1. ThSi2-type YSi2 [I41/amd], (110) in-plane biaxial strain of +3%: HSE06 lowest optical phonon frequency at Γ (imaginary shown as negative) 88.45 cm⁻¹
2. CuEuGe3 [I4mm]: PBEsol lowest optical phonon frequency at Γ (imaginary shown as negative) 79.68 cm⁻¹
3. Al2Ga5PAs6 [R3m]: PBEsol lowest optical phonon frequency at Γ (imaginary shown as negative) 34.76 cm⁻¹
4. SnAlMg2 [I4/mmm]: PBEsol lowest optical phonon frequency at Γ (imaginary shown as negative) 133.1 cm⁻¹, phonon-limited in-plane resistivity ρab at room temperature 6.156 uOhm cm, phonon contribution to the c-axis resistivity at room temperature 9.106 uOhm cm, e-ph coupling constant 0.525, electron MFP at room temperature 11.97 nm